First-principles data

At the r²SCAN with HSE06 band edges level, a N$_{\mathrm{O}}$ center in rutile tin dioxide [P4$_2$/mnm] (at the defect's most favorable μ limit) (remark: further charges may be stable) shows a defect formation energy ΔH$_D$,q (q = 0, E$_F$ = E$_V$) of 2.72 eV and a defect formation energy ΔH$_D$,q (q = -1, E$_F$ = E$_V$) of 5.26 eV.

At the DFT (r2SCAN) level, the (010) surface of Ag3SiF7 [Cm] (ending in Ag over 2 F) shows a calculated band gap energy at the crystal face of 1.34 eV.